{"formula": "AuCs₅P₂", "sg": "P6₃/mmc", "xc": "r2SCAN+rVV10", "avg. Bader vol. (Cs) [Å^3]": 39.3, "avg. Bader vol. (Au) [Å^3]": 32.7, "avg. Bader vol. (P) [Å^3]": 41.2}
{"formula": "UNaRbCl₆", "sg": "P3̄1c", "xc": "r2SCAN+U shifted to the HSE06 gap", "ordinary refractive index at 589 nm": 1.63, "refractive index n in the crystallographic c direction at λ = 589 nm": 1.62}
{"formula": "NiRhSn4", "sg": "P4/mmm", "xc": "r²SCAN", "B0 [GPa]": 103}
{"formula": "YLuSi₂O₇", "sg": "C2", "xc": "r²SCAN", "energy separation between the two highest valence bands [eV]": 0.10}
{"formula": "FeRbCsI₄", "sg": "P1̄", "xc": "r2SCAN+U+rVV10", "average volume per atom [Å³ per atom]": 44}
{"formula": "GaNi₂LaSb", "sg": "P4/nmm", "xc": "r²SCAN", "abs. cross section per particle volume (small sphere in water, 400–700 nm) [μm²/μm³]": 20, "abs. cross section per particle volume (small sphere in water, 700–1350 nm) [μm²/μm³]": 7.8}
{"formula": "YHSe", "sg": "P6̄m2", "xc": "r²SCAN", "main component Vzz of the EFG tensor at Y [×10²¹ V/m²]": 3.16, "yttrium electric field gradient (EFG) asymmetry parameter": 0.00, "main component Vzz of the EFG tensor at H [×10²¹ V/m²]": -0.48, "hydrogen electric field gradient (EFG) asymmetry parameter": 0.00, "magnitude of CQ(H) [MHz]": 0.033, "highest nuclear quadrupole resonance frequency of hydrogen [MHz]": 0.025}
{"formula": "NbKRbCl₆", "sg": "P3̄1c", "xc": "r2SCAN+rVV10", "saturation magnetization [T]": 0.040}
{"formula": "InZn₂Pt₉", "sg": "P4/mmm", "xc": "r²SCAN", "magnitude of CQ(In) [MHz]": 25.9, "highest nuclear quadrupole resonance frequency of indium [MHz]": 4.32}
{"formula": "ZnBiNaCl₆", "sg": "P3̄1c", "xc": "r2SCAN+rVV10", "formation enthalpy [eV atom⁻¹]": -1.5}
{"formula": "Ti₁₈Mn₃BaO₃₈", "sg": "P1̄", "xc": "HSE06", "computed minimum direct energy gap [eV]": 1.06}
{"formula": "Cs2InBr5", "sg": "I4mm", "xc": "r2SCAN+rVV10", "hull distance [meV/atom]": 42, "cohesion energy [eV atom⁻¹]": 3.01, "mass per unit volume [g/cm^3]": 4.05}
{"formula": "Pr7Ni3", "sg": "P63mc", "xc": "r²SCAN", "width of the hyperbolic frequency range [eV]": 0.00, "average interband contribution to Im(ε) in the 800–2500 nm range": 53}
{"formula": "YMgO₄B", "sg": "Pnma", "xc": "HSE06", "computed minimum direct energy gap [eV]": 6.13, "computed band-gap energy (incl. SOC) [eV]": 6.13}
{"formula": "NpCuF₆", "sg": "P1̄", "xc": "r2SCAN+U", "formation enthalpy [eV atom⁻¹]": -3.1}
{"formula": "C₁₄H₁₀Ag₂N₂O₉", "sg": "C2/c", "xc": "r2SCAN+rVV10", "n-type DOS effective mass [m_e]": 4.9, "conduction band effective density of states Nc at room temperature [per cm³]": 2.7e+20, "energy separation to the next conduction band [eV]": 0.00, "DOS effective mass m*_DOS (holes) [m_e]": 25, "VB effective density of states at room temperature [per cm³]": 3.2e+21, "energy separation between the two highest valence bands [eV]": 0.00}
{"formula": "RhMgB", "sg": "P6₂22", "xc": "r²SCAN", "modulus of rigidity [GPa]": 82.4, "Young's modulus of elasticity [GPa]": 213, "ν": 0.29, "mass per unit volume [g/cm^3]": 6.16, "B [GPa]": 171, "universal anisotropy": 0.37}
{"formula": "MnZn₃Se₄", "sg": "P4̄3m", "xc": "r²SCAN", "effective mass of electrons [m_e]": 0.18}
{"formula": "MgCu4Ge", "sg": "F-43m", "xc": "r²SCAN", "interband imaginary permittivity ε″ at 3 eV": 13, "interband imaginary permittivity ε″ at 5 eV": 8.0}
{"formula": "pinchite (Hg₅O₄Cl₂)", "xc": "r2SCAN shifted to the HSE06 gap", "refractive index extrapolated to infinite wavelength": 2.23, "electronic dielectric constant": 4.97, "index of refraction at 589 nm": 2.39, "long-wavelength birefringence": 0.078, "double refraction for 589 nm light": 0.033, "direct absorption edge (α = 1 μm⁻¹) [eV]": 2.29}
{"formula": "CsPaF6", "sg": "R-3", "xc": "r2SCAN shifted to the HSE06 gap", "direct absorption edge (α = 1 μm⁻¹) [eV]": 6.98, "computed absorption onset relative to the band gap [eV]": 0.25, "direct absorption edge (α = 10 μm⁻¹) [eV]": 7.88, "direct contribution to the absorption coefficient at 589 nm [per μm]": 0.00, "maximum theoretical PV efficiency for a 0.5-micrometer-thick absorber (direct absorption only) [%]": 0.0}
{"formula": "Sn₃PdY", "sg": "Cmmm", "xc": "r²SCAN", "density of states at the Fermi level with spin-orbit coupling [per eV per atom]": 0.27}
{"formula": "ordered Ba₀.₅Sr₀.₅AgAs", "sg": "P3̄m1", "xc": "HSE06", "computed VBM–CBM gap [eV]": 0.6}
{"formula": "Pb₄B₂O₁₀S", "sg": "P2₁/c", "xc": "r²SCAN", "effective mass of electrons [m_e]": 0.80}
{"formula": "PdRh₃Ca₂Ge₄", "sg": "P4̄m2", "xc": "r²SCAN", "average net Bader charge per Ca atom [e]": 1.43, "average net Bader charge per Rh atom [e]": -0.86, "average net Bader charge per Pd atom [e]": -0.56, "average net Bader charge per Ge atom [e]": 0.07}
{"formula": "Rb3Ce3MgSe8", "sg": "R-3m", "xc": "r2SCAN+rVV10", "plasma energy ħω_p [eV]": 0.12, "Fermi-surface rms average of vF [×10⁵ m/s]": 0.12, "ρλ [×10⁻¹⁶ Ω m²]": 450, "lowest plasma frequency ωp [eV]": 0.01, "Drude plasma energy (maximum over directions) [eV]": 0.15, "figure of merit ρλ along the optimal transport axis [×10⁻¹⁶ Ω m²]": 302}
{"formula": "CsCuCm₂S₄", "sg": "Cmcm", "xc": "r2SCAN+rVV10", "average net Bader charge per Cs atom [e]": 0.78, "average net Bader charge per Cu atom [e]": 0.47, "average Bader charge of Cm [e]": 1.83, "average net Bader charge per S atom [e]": -1.23}
{"formula": "ZnAu₂S₄O₁₆", "sg": "Fdd2", "xc": "r²SCAN", "average net Bader charge per Zn atom [e]": 1.58, "average net Bader charge per Au atom [e]": 1.33, "average net Bader charge per S atom [e]": 4.05, "average net Bader charge per O atom [e]": -1.28}
{"formula": "Sc₅YSb₆", "sg": "C2/m", "xc": "HSE06", "computed band-gap energy (incl. SOC) [eV]": 0.00}
{"formula": "PuCaCs₂I₆", "sg": "Fm3̄m", "xc": "r2SCAN+U", "formation enthalpy [eV atom⁻¹]": -1.7}
{"formula": "Ir₃Ru₂Fe", "sg": "P2₁/m", "xc": "r²SCAN", "nearest-neighbour Ru–Ir distance [Å]": 2.64, "nearest-neighbour Fe–Ir distance [Å]": 2.65, "closest Ir–Ir contact distance [Å]": 2.68}
{"formula": "ZnAlF₅·2H₂O", "sg": "Imma", "xc": "r²SCAN", "electron effective mass along a [m_e]": 0.52, "effective mass of electrons along the crystallographic c axis [m_e]": 0.54, "electron effective mass along [010] [m_e]": 0.57}